At the r2SCAN+rVV10 level, KIr4Al3As (P4/nmm) shows a heat of formation of -0.81 eV atom⁻¹.